PBEsol gives PtSiSn2Sr (I4mm, No. 107) (in the BaPtSn2Si lattice) a mean nearest-neighbour (NN) spacing of 2.707 Å and a mean distance d_avg of the 17 nearest atoms from the Sr site of 3.574 Å.
PBEsol gives Ba3S2Te (P-3m1, No. 164) (in the Pb3S2Te lattice) a mean nearest-neighbour (NN) spacing of 3.005 Å and a mean distance d_avg of the 6 nearest atoms from the Ba site of 3.043 Å.
r2SCAN gives monoclinic hafnium dioxide (+2% (010) biaxial strain, out-of-plane dimension fixed) a mean nearest-neighbour (NN) spacing of 2.078 Å, a distance from hafnium to the closest atom in its first coordination shell of 2.043 Å and a longest Hf–neighbour distance in the first coordination sphere of 2.296 Å.
r2SCAN predicts that F6InSb (C2/m, No. 12) (shear strain of +1.5% between the [100] and [010] directions) has a mean nearest-neighbour (NN) spacing of 2.098 Å, a distance from antimony to the closest atom in its first coordination shell of 2.191 Å and a longest Sb–neighbour distance in the first coordination sphere of 2.200 Å.
r2SCAN+D3(BJ) gives ordered GeS0.5Se1.5 (Pm, No. 6) (in the Hf2SSe3 lattice) a mean nearest-neighbour (NN) spacing of 2.540 Å and a mean distance d_avg of the 6 nearest atoms from the Ge site of 2.578 Å.
PBEsol gives AgAuCuSbSe4 (P222, No. 16) (in the AgAuCuSbTe4 lattice) a mean nearest-neighbour (NN) spacing of 2.581 Å and a mean distance d_avg of the 4 nearest atoms from the Se site of 2.676 Å.
r2SCAN predicts that Rh5Zn (P4/mmm, No. 123) (+2.4% (001) biaxial strain, out-of-plane dimension fixed) has a mean nearest-neighbour (NN) spacing of 2.697 Å, a distance from rhodium to the closest atom in its first coordination shell of 2.688 Å and a longest Rh–neighbour distance in the first coordination sphere of 2.770 Å.
r2SCAN predicts that LiMgH3 (R3c) (+0.75% shear strain between [11-20] and [1-100]) has a mean nearest-neighbour (NN) spacing of 1.917 Å, a distance from lithium to the closest atom in its first coordination shell of 1.923 Å and a longest Li–neighbour distance in the first coordination sphere of 2.078 Å.
r2SCAN+D3(BJ) gives Pd5Se2Sn (I4/mmm, No. 139) (+3% (001) biaxial strain, out-of-plane dimension fixed) a mean nearest-neighbour (NN) spacing of 2.577 Å, a distance from palladium to the closest atom in its first coordination shell of 2.501 Å and a longest Pd–neighbour distance in the first coordination sphere of 2.899 Å.
HSE06 predicts that BaSrBiVO6 (R3) (on the lattice of BaSrBiSbO6) has a mean nearest-neighbour (NN) spacing of 2.063 Å and a mean distance d_avg of the 6 nearest atoms from the V site of 1.949 Å.
HSE06 predicts that Cd3Mg2Se5 (R3m) (+1.2% shear strain between [1-100] and [11-20]) has a mean nearest-neighbour (NN) spacing of 2.614 Å, a distance from magnesium to the closest atom in its first coordination shell of 2.576 Å and a longest Mg–neighbour distance in the first coordination sphere of 2.609 Å.
r2SCAN predicts that ordered GaP0.75Sb0.25 (Amm2, No. 38) (in the In4P3Sb lattice) has a mean nearest-neighbour (NN) spacing of 2.566 Å and a mean distance d_avg of the 4 nearest atoms from the Ga site of 2.631 Å.
r2SCAN predicts that ordered W0.5Mo0.5Pt (Pmmm, No. 47) (in the WMoRh2 lattice) has a mean nearest-neighbour (NN) spacing of 2.731 Å and a mean distance d_avg of the 12 nearest atoms from the Pt site of 2.741 Å.
r2SCAN gives AlBrCuGaS3 (Cm, No. 8) (shear strain of +1.5% between the [001] and [010] directions) a mean nearest-neighbour (NN) spacing of 2.264 Å, a distance from aluminum to the closest atom in its first coordination shell of 2.255 Å and a longest Al–neighbour distance in the first coordination sphere of 2.300 Å.
r2SCAN predicts that Cu4LaPt (P-6m2, No. 187) (in the SrPtCu4 lattice) has a mean nearest-neighbour (NN) spacing of 2.614 Å and a mean distance d_avg of the 18 nearest atoms from the La site of 3.226 Å.
r2SCAN predicts that RuIr2 (Cmcm) (on the lattice of RuCu2) has a mean nearest-neighbour (NN) spacing of 2.574 Å and a mean distance d_avg of the 12 nearest atoms from the Ir site of 2.600 Å.
r2SCAN gives AlB3P2As2 (P3m1) (+2% biaxial strain in the (0001) plane, other dimensions held) a mean nearest-neighbour (NN) spacing of 2.073 Å, a distance from boron to the closest atom in its first coordination shell of 1.990 Å and a longest B–neighbour distance in the first coordination sphere of 2.127 Å.
r2SCAN gives Br5Cs2IZr (I4mm, No. 107) (+1.6% (100) biaxial strain, out-of-plane dimension fixed) a mean nearest-neighbour (NN) spacing of 2.959 Å, a distance from iodine to the closest atom in its first coordination shell of 2.906 Å and a longest I–neighbour distance in the first coordination sphere of 2.906 Å.
PBEsol gives CaMg3 (Fm-3m, No. 225) (in the Mg3La lattice) a mean nearest-neighbour (NN) spacing of 3.215 Å and a mean distance d_avg of the 8 nearest atoms from the Ca site of 3.215 Å.
r2SCAN predicts that Al3PtTiW (Amm2, No. 38) (-3% [010] uniaxial strain, lateral dimensions fixed) has a mean nearest-neighbour (NN) spacing of 2.597 Å, a distance from tungsten to the closest atom in its first coordination shell of 2.582 Å and a longest W–neighbour distance in the first coordination sphere of 3.003 Å.
HSE06 predicts that Ag4Br5Na (I4/mmm, No. 139) (+1.6% (001) biaxial strain, out-of-plane dimension fixed) has a mean nearest-neighbour (NN) spacing of 2.904 Å, a distance from silver to the closest atom in its first coordination shell of 2.882 Å and a longest Ag–neighbour distance in the first coordination sphere of 2.977 Å.
HSE06 predicts that BiNa2Se4Y (P2/m, No. 10) (in the Na2AcBiSe4 lattice) has a mean nearest-neighbour (NN) spacing of 3.000 Å and a mean distance d_avg of the 6 nearest atoms from the Y site of 2.936 Å.
r2SCAN gives BGa3N2P2 (P-4m2, No. 115) (in the Al3BN2P2 lattice) a mean nearest-neighbour (NN) spacing of 1.965 Å and an average distance from the Ga site to the atoms in its nearest-neighbour shell of 1.960 Å.
r2SCAN predicts that PtMn (P4/mmm) (+1.6% uniaxial strain along [001], other dimensions held) has a mean nearest-neighbour (NN) spacing of 2.737 Å, a distance from platinum to the closest atom in its first coordination shell of 2.737 Å and a longest Pt–neighbour distance in the first coordination sphere of 2.841 Å.